Crystal, Symmetry, Case, Method, Remark, Result
ZnCuIrSr, "R3m, no. 160", -, PBEsol, -, elastic constant C13 18.89 GPa; elastic constant C33 104.8 GPa; elastic constant C44 13.17 GPa; Poisson's ratio (Hill average) 0.316; longitudinal speed of sound in a polycrystal 3.700 km/s; transverse speed of sound in a polycrystal 1.921 km/s
CaBiAsO6, P312, -0.5% biaxial strain in the (11-20) plane, PBEsol, -, "energy relative to the unstrained cell 0.329 meV/atom; mean in-plane stress, positive in tension -0.809 GPa"
HgZnRh4Nb2, "Cmmm, no. 65", -, PBEsol, -, density of states within about 0.4 eV of the Fermi level 0.429 states/eV per atom; shear modulus (Hill average) 84.13 GPa; Young's modulus (Hill average) 224.9 GPa; highest zone-centre vibration of the computed cell 230.0 cm⁻¹; energy of mixing from NbRh2Zn and NbRh2Hg in the I4/mmm structure 12.61 meV/atom; Poisson's ratio (Hill average) 0.337
Mg4K2Cs2SbAs3, "I4mm, no. 107", -, PET-OMat-S+D3(BJ) (machine-learned potential), -, volume 30 Å³ per atom
BiSc2SbSe4Te2, "Cm, no. 8", -, rVV10, without LO-TO splitting, highest zone-center phonon 238 cm⁻¹
Y2SrP, "R-3m, no. 166", -, PBEsol, -, elastic Debye temperature 209.0 K
AgCo3NbTa, "R3m, no. 160", -, vdW-DF2, -, density of states within about 0.2 eV of the Fermi level 1.305 states/eV per atom
NaLaOsH6, F-43m, -, PBEsol, -, hole mass (harmonic mean over directions) 2.384 m_e; shear modulus (Hill average) 35.19 GPa; Young's modulus (Hill average) 89.25 GPa; elastic constant C11 113.9 GPa; elastic constant C12 39.28 GPa